First-principles data

We ran N12-SX on Al₃P₂As in P3m1 (pressure: 1 GPa) and found that its calculated Eg^dir is 3.408 eV.
We ran DD-PBE0 on MgCaO₂ in P4/nmm and found that its calculated electronic band gap is 5.59 eV.
When NaLuAs2O7 in C2 is calculated with r²SCAN+D3(BJ) (remark: doubtful: it includes the strain energy of another functional's geometry), the enthalpy of formation is -2.17 eV per atom.
We ran rVV10 on Sn₂S₂SeTe in P3m1 and found that its incompressibility is 32 GPa.